{"formula": "InMg3NaS5", "sg": "C2/m", "xc": "DD-RSH-CAM with spin-orbit coupling", "calculated excess of the least direct gap over the band gap by DD-RSH-CAM [eV]": 0.00}
{"formula": "Bi2SeS2", "sg": "P-3m1", "xc": "DD-RSH-CAM with spin-orbit coupling", "calculated excess of the least direct gap over the band gap by DD-RSH-CAM [eV]": 0.00}
{"formula": "Fr3Bi2Cl9", "sg": "R3m", "xc": "DD-RSH-CAM with spin-orbit coupling", "calculated excess of the least direct gap over the band gap by DD-RSH-CAM [eV]": 0.36}
{"formula": "HgXe", "sg": "Pm-3m", "xc": "DD-RSH-CAM with spin-orbit coupling", "calculated excess of the least direct gap over the band gap by DD-RSH-CAM [eV]": 0.02}
{"formula": "NaBS2O8", "sg": "I-4", "xc": "DD-RSH-CAM", "calculated excess of the least direct gap over the band gap by DD-RSH-CAM [eV]": 0.16}
{"formula": "AgBSe2", "sg": "I-42d", "xc": "DD-RSH-CAM with spin-orbit coupling", "calculated excess of the least direct gap over the band gap by DD-RSH-CAM [eV]": 0.01}
{"formula": "GeNCl", "sg": "Pca2_1", "xc": "DD-RSH-CAM with spin-orbit coupling", "calculated excess of the least direct gap over the band gap by DD-RSH-CAM [eV]": 0.01}
{"formula": "Be4SrO5", "sg": "C2", "xc": "DD-RSH-CAM with spin-orbit coupling", "calculated excess of the least direct gap over the band gap by DD-RSH-CAM [eV]": 0.10}
{"formula": "In2CaP2", "sg": "P6_3/mmc", "xc": "DD-RSH-CAM with spin-orbit coupling", "calculated excess of the least direct gap over the band gap by DD-RSH-CAM [eV]": 0.18}
{"formula": "In2BeS4", "sg": "Fd-3m", "xc": "DD-RSH-CAM with spin-orbit coupling", "calculated excess of the least direct gap over the band gap by DD-RSH-CAM [eV]": 0.02}
{"formula": "AlAgRb2C6", "sg": "Pmm2", "xc": "DD-RSH-CAM with spin-orbit coupling", "calculated excess of the least direct gap over the band gap by DD-RSH-CAM [eV]": 0.00}
{"formula": "zinc-blende Ge0.5Si0.5", "sg": "F-43m", "xc": "DD-RSH-CAM with spin-orbit coupling", "calculated excess of the least direct gap over the band gap by DD-RSH-CAM [eV]": 1.50}
{"formula": "delafossite LuAgO2", "sg": "R-3m", "xc": "DD-RSH-CAM with spin-orbit coupling", "calculated excess of the least direct gap over the band gap by DD-RSH-CAM [eV]": 1.00}
{"formula": "PbSbO2I", "sg": "Cmcm", "xc": "DD-RSH-CAM with spin-orbit coupling", "calculated excess of the least direct gap over the band gap by DD-RSH-CAM [eV]": 0.31}
{"formula": "wurtzite BeO", "sg": "P63mc", "xc": "DD-RSH-CAM", "calculated excess of the least direct gap over the band gap by DD-RSH-CAM [eV]": 0.00}
{"formula": "NaSi2N3", "sg": "Cmc21", "xc": "DD-RSH-CAM", "calculated excess of the least direct gap over the band gap by DD-RSH-CAM [eV]": 0.08}